With r²SCAN+rVV10, we obtain for the reaction Si-O + H2 → Si-H + H-O of one molecule with one Si-O bond in organosilicate glass (SiCOH) with CH3/Si = 2/3 (Si27C18O45H54 model) (at one 1.63 Å bond picked for a low product, with the attacked Si bonded to 3 O and 1 C, and the leaving O to 2 Si at an angle of 140° to the bond, with the molecule beside it, before it reacts) (remark: the glass is a bond-switching model) a Bader charge of the attacked Si of 3.15 e, a Bader charge of the leaving O of -1.65 e, a Bader charge of the molecule's attacking H of -0.03 e and a Bader charge of the transferred H of 0.03 e.
Calculations on gas-phase fragmentation of the SnHI3⁻ anion to I⁻ and neutral SnHI2 with ωB97M-V//ωB97X-D3(BJ) (remark: not checked against measurements) yield a dissociation energy at 0 K of 1.74 eV.
With transition-state theory on r²SCAN+rVV10, we obtain for the reaction Hf-O + H2O → Hf-OH + H-O of one molecule with one Hf-O bond in amorphous Hf2Si2O5N2 (at one 2.02 Å bond picked for a low transition state, with the attacked Hf bonded to 3 O and 2 N, and the leaving O to 3 Hf at angles of 122° and 133° to the bond) (remark: not checked against measurements; a learned potential made the glass; other bonds change too; may be several orders of magnitude too high; the search is unsure in glasses with a metal; the attacked bond doesn't fully break; no tunnelling or back reaction) a log10 of the rate constant in s⁻¹ (once the molecule is beside the bond, 25 °C) of 0.2 and a log10 of the rate per bond in s⁻¹ (in equilibrium with the gas at 1 bar, 25 °C) of 0.2.
With r²SCAN+rVV10, we obtain for the reaction RuO4 → RuO3* + O* at a full inhibitor layer of ethanol (bound by EtOH → C2H5O* + ½ H2; 5.7 per nm²), less one molecule per cell, on clean (0001) surface of ruthenium (A = 1.57 nm² per cell) (remark: an unconfirmed saddle; other bonds change too; the inhibitors move aside, over an unknown barrier) a reacting Ru-O distance at the transition state (shorter of two) of 1.98 Å, a reacting Ru-O distance at the transition state (longer of two) of 2.28 Å and a reacting Ru-Ru distance at the transition state of 2.49 Å.
With rev-vdW-DF2//r²SCAN+rVV10, we obtain for the removal of one surface atom as RuCl4(g) on Cl adsorbed on clean RuAl(110), coverage 8.0 nm⁻² (surface area of 1.00 nm² per cell) (remark: not checked against measurements; an upper bound; r2SCAN+rVV10's magnetism here may be an artefact) a removal energy (at the easiest site found, with any ligands taken from the surface) of 7.47 eV.
Calculations on H3PO4-assisted hydrolysis of the Si–N bond in the silicon oxynitride cluster model Si(OSiH3)2(NH2)-NHSiH3 in aqueous solution (microsolvated by 3 extra waters, 1 mol/L etchant, associative route) with ωB97M-V/SMD//B3LYP-D4 (remark: this method missed its lab check) yield a Gibbs energy of the product complex relative to the separated reactants (25 °C) of -27.3 kJ/mol.
Calculations on an O atom (bonded to 1 In and 3 Zn; 3.92 Å from the defect) at interstitial H (charge +1; as a hydroxyl; nearest metals Zn at 2.5 Å, Zn at 2.5 Å, In at 2.7 Å, Ga at 2.9 Å and Zn at 3.0 Å) in amorphous phase of In-Ga-Zn-O with 1:3:6 cation stoichiometry with LAK on r²SCAN geometries (remark: such values missed their lab check; a learned potential made the glass; the structure isn't a minimum in HSE06) yield a quadrupole coupling C_Q of ¹⁷O of 2.47 MHz.
With HSE06 on r²SCAN geometries, we obtain for an O atom (bonded to 2 Ga and 1 Zn; 2.48 Å from the defect) at an O vacancy holding one H (charge -1; as H on metal; the missing O was bonded to 1 In and 2 Ga; nearest metals Ga at 1.8 Å, Ga at 1.8 Å, In at 2.1 Å, Ga at 3.6 Å and Ga at 3.6 Å) in amorphous In-Ga-Zn oxide (In:Ga:Zn = 2:3:1) (remark: such values missed their lab check; a learned potential made the glass; it may ionize in a larger cell; metals trap two of the electrons, and in HSE06 such forms are almost never as stable as charge +1; the sign means little, as η is near 1) a quadrupole coupling C_Q of ¹⁷O of 5.24 MHz.
Calculations on the insertion reaction BCl3 + SiH2 → BCl2SiH2Cl in the gas phase with ωB97X-D3(BJ) yield a Hirshfeld charge on the B in the product of 0.07 e and a Hirshfeld charge on the Si in the product of 0.26 e.
With r²SCAN, we obtain for interstitial oxygen in amorphous gallium zinc oxide (Ga:Zn = 2:1) (at a site where it rests at charge 0 as a peroxide ion, with O bonded to Ga at 1.92 Å, Zn at 1.96 Å, and O bonded to Ga at 1.87 Å) (remark: a learned potential made the glass; not checked against measurements, and a related check on crystals missed; a single hole may be bound too weakly; one site in one model; a lower form of another sort isn't counted; the holes would rather be in the valence band) an effective correlation energy U of -0.03 eV.
With B2GP-PLYP-D3(BJ)//ωB97X-D3(BJ), we obtain for the gas-phase dissociation SnCl3(StBu) → SnCl2(StBu) + Cl (remark: not checked against measurements) a bond dissociation energy at 0 K of 3.54 eV.
Calculations on a defect pair of antisite C on the Si sublattice and a H interstitial in 4H-silicon carbide (4H polytype, charge state 0, point group Cs) with r²SCAN yield a bond length H-C (the shortest at the defect) of 1.099 Å, a mean distance from C to 3 C neighbours (for the defect's C) of 1.580 Å and a net spin moment of 1 μB.
With PBEsol + Boltzmann transport, we obtain for V3B4 [Immm, No. 71] (remark: the same calculation in r2SCAN missed its lab check) a phonon-limited resistivity at 373 K (along a) of 11.0 μΩ cm, a phonon-limited resistivity at 373 K (along b) of 14.1 μΩ cm, a phonon-limited resistivity at 373 K (along c) of 13.6 μΩ cm and a phonon-limited resistivity at 373 K (averaged over directions) of 12.7 μΩ cm.
Calculations on complex of one Al atom on an Lu site and one Lu vacancy in Al3Lu [Pm-3m, No. 221] with GGA-PBEsol (remark: the same calculation in r2SCAN missed its lab check on diffusion in compounds) yield an effective formation energy (stoichiometric crystal at 300 °C) of 2.90 eV.
With r²SCAN, we obtain for a Pd interstitial in zirconia [P42/nmc, No. 137] (remark: this charge state isn't settled) a Bader charge of the Pd atom (defect charge +2) of 0.81 e.
Calculations on Cl/Rh(100) (Cl at 1.7 at./nm², strongest binding site) with rev-vdW-DF2 yield a vibrational frequency of Cl in the fixed host (lowest of three modes) of 110 cm⁻¹, a vibrational frequency of Cl in the fixed host (middle of three modes) of 112 cm⁻¹ and a vibrational frequency of Cl in the fixed host (highest of three modes) of 199 cm⁻¹.
With transition-state theory on r²SCAN+rVV10, we obtain for MoCl5 adsorbed on a full inhibitor layer of trimethoxy(propyl)silane (bound by Si(nPr)(OMe)3 → SiC6H15O3* + ½ H2; 1.8 per nm²) on bare Pt(111) (1.67 nm² cell, gas at 10 Pa) (remark: not checked against measurements; it binds more strongly between the inhibitors; the adsorbed precursor is ionized, so this holds only at about one per cell; with estimated vibrations) a log10 of the equilibrium fractional coverage by the intact molecule, ignoring reactions (400 °C) of -2.4.
Calculations on monoclinic P21/c HfO2 with 12.5% cation-site Sm doping and 3.12% of O sites vacant for charge compensation (fully relaxed Hf28Sm4O62 supercell, one special quasi-random structure) with HSE06 on r²SCAN+rVV10 geometries (remark: not checked against measurements; 4f levels left out) yield a calculated band gap (counting any defect levels) of 5.32 eV.
Calculations on the second transition state in the aqueous cleavage of the Si-F bond of Si(OH)2F-F by acid hydrolysis with H3O⁺ (3 further explicit waters, etchant at 1 mol/L, associative path; at this point: 2 H transfers) with ωB97M-V/SMD//B3LYP-D4 yield a Si-F Wiberg bond order (bond to the leaving group) of 0.44, an intrinsic atomic orbital charge on the central Si of 1.98 e and an intrinsic atomic orbital charge on the leaving F of -0.59 e.
With r²SCAN+rVV10, we obtain for a full inhibitor layer of aniline (bound by aniline → C6H6N* + H*, opening a bond of the surface) on amorphous SiO2 with 4.1 Si-CH3 groups/nm² (A = 1.45 nm², θ = 2.8 molecules nm⁻²) (remark: one patch of a glass that a learned potential made; sensitive to the site; the slab may have a lower form; this layer may not form) a highest occupied level of the slab (relative to vacuum) of -5.12 eV and a lowest unoccupied level of the slab (relative to vacuum) of -1.21 eV.
With r²SCAN ΔSCF on r²SCAN+rVV10 geometries, we obtain for a surface Si atom (bonded to Si and 4 Ti, and to Ta of the adsorbate; 0.1 Å below the adsorbate-free surface's top heavy atom; one of 2 alike) beside intact adsorbed TaCl5 on TiSi2(001) (Strukturbericht C54, clean surface) (adsorption density 0.64 nm⁻²) (remark: its lab check passed, but had no case like this; the thin slab distorts; the surface is metastable, as it has a lower form; at best metastable, as a reacted form is lower) a core-level Si 2p3/2 binding energy (from the Fermi level, calibrated to one measured line) of 99.00 eV, a core-level Si 2p3/2 binding-energy shift (relative to the substrate's own line) of 0.02 eV, an initial-state part of the Si 2p3/2 shift (relative to the substrate's own line) of 0.01 eV and a final-state (screening) part of the Si 2p3/2 shift (relative to the substrate's own line) of 0.01 eV.
With r²SCAN + T-matrix and Boltzmann transport, we obtain for a vacancy on the O sublattice of tetragonal germanium dioxide (q = +2, w/o free-carrier scattering, directional avg.) (remark: this method missed its lab check on dopants that give free carriers; the defect's scattering is probably a little low; a lower structure may have been missed; this charge state may not be the stable one) a lattice thermal conductivity at 300 K (1e17 defects/cm³) of 53.5 W/(m K), a lattice thermal conductivity at 300 K (1e18 defects/cm³) of 53.3 W/(m K), a lattice thermal conductivity at 300 K (1e19 defects/cm³) of 51.9 W/(m K), a lattice thermal conductivity at 300 K (1e20 defects/cm³) of 42.2 W/(m K) and a lattice thermal conductivity at 300 K (1e21 defects/cm³) of 21.3 W/(m K).
With r²SCAN, we obtain for an O atom (bonded to 2 In, 1 Ga and 1 Zn; to 2 In and 1 Ga without the defect; 2.05 Å from the defect) at an O vacancy holding one H (charge -1; as H on metal; the missing O was bonded to 1 In, 1 Ga and 1 Zn; nearest metals Zn at 1.5 Å, Ga at 2.0 Å, In at 2.8 Å, In at 3.2 Å and Ga at 3.3 Å) in amorphous InGaZnO4 (cooled at 270 K/ps) (remark: such values missed their lab check; a learned potential made the glass; it may ionize in a larger cell; metals trap two of the electrons, and in HSE06 such forms are almost never as stable as charge +1) a quadrupole coupling C_Q of ¹⁷O of 3.12 MHz and a field-gradient asymmetry η of 0.57.
Calculations on the gas-phase DI channel e⁻ + CHBr2 → 2e⁻ + CBr2⁺ + H with r²SCAN-D4//ωB97X-D3(BJ) (remark: not checked against measurements) yield a thermochemical threshold energy at 0 K of 12.37 eV.
With ωB97M-V//PBE0-D3(BJ), we obtain for gaseous Fe(CO)3 an energy of the broken-symmetry singlet relative to the triplet of 37.9 kJ/mol.
Calculations on SiH2F_ads → SiH2_ads + F_ads on silicon-terminated Mo5Si3(110) with optB88-vdW//rev-vdW-DF2 (remark: the same calculation in rev-vdW-DF2 missed its lab check) yield an activation barrier from the adsorbed reactant of 1.17 eV.
With DFT-LDA, we obtain for the polar Pca2₁ phase of HfO2 with 3.12 cat.% Y and 3.12 cat.% Ta (fully relaxed (zero stress), one Hf30YTaO64 SQS realization, single ferroelectric domain, Voigt axes 1 ∥ long lattice vector and 3 ∥ P counted from fluorite) (remark: not checked against measurements) a piezoelectric constant d33 of -2.6 pm/V, a piezoelectric constant d31 of -1.6 pm/V, a piezoelectric constant d32 of -1.8 pm/V, a piezoelectric constant d15 of -1.6 pm/V, a piezoelectric constant d24 of 7.6 pm/V and a piezoelectric constant d33,f of a clamped film (along c) of -3.75 pm/V.
Calculations on a (001)-oriented anatase TiO2/SnO2 superlattice (alternating 1 and 1 cation layers, stress-free, space group I-4m2) with r²SCAN+rVV10 (remark: not checked against measurements) yield an effective coordination number of Ti of 6, a largest displacement of Ti from its ideal site of 0.00 Å and a largest displacement of O from its ideal site of 0.13 Å.
Calculations on a Ga atom (neighbours O at 1.82, 1.88 and 1.92 Å; nearest metal Zn at 3.17 Å; 1.9 Å from the defect) with the most spin in its sphere at an O vacancy (charge +1; the missing O was bonded to 1 In, 1 Ga and 1 Zn; nearest metals Ga at 1.9 Å, Zn at 2.3 Å, In at 2.5 Å, Ga at 3.2 Å and Zn at 3.2 Å) in amorphous phase of In-Ga-Zn-O with 1:2:1 cation stoichiometry with HSE06 on r²SCAN geometries (remark: a learned potential made the glass; this form is never the stable one in HSE06) yield a net s spin on the atom (in its PAW sphere) of 0.108 electrons, a net p spin on the atom (in its PAW sphere) of 0.086 electrons and a net d spin on the atom (in its PAW sphere) of 0.010 electrons.
Calculations on the reaction Si-O + H2O → Si-OH + H-O of one molecule with one Si-O bond in Si2N2O with an amorphous structure (scission of a representative 1.61 Å bond, with 3 O and 1 N around the attacked silicon and 2 Si subtending 122° at the leaving oxygen) with r²SCAN+rVV10 (remark: a learned potential made the glass) yield a zero-point correction to the energy of the molecule beside the bond before it reacts (relative to the free gas and the empty glass) of 0.12 eV.
Calculations on the clean GaN(10-10) surface with an adsorbed Al_5 cluster (non-reacted adsorption configuration) with GGA-PBEsol (remark: the same calculation in r2SCAN+rVV10 missed its lab check) yield an energy of the heaped or upright form less the flat-lying form of 0.82 eV.
With LAK ΔSCF on r²SCAN geometries, we obtain for an O atom (neighbours Ga at 1.86 Å (which has 4 O), Zn at 1.99 Å (4 O), Zn at 2.00 Å (5 O), In at 2.42 Å (6 O); 2.08 Å from the defect) at an O vacancy (charge +2; the missing O was bonded to 2 In and 2 Zn; nearest metals Zn at 2.3 Å, In at 2.4 Å, Zn at 2.5 Å, In at 2.6 Å and Zn at 3.0 Å) in amorphous In-Ga-Zn oxide (In:Ga:Zn = 5:1:6) (remark: not checked against measurements; a learned potential made the glass; without the cell's charged background, about 0.2 eV higher per unit of positive charge) a core-level O 1s binding-energy shift (relative to its element's mean in the defect-free film) of 0.55 eV.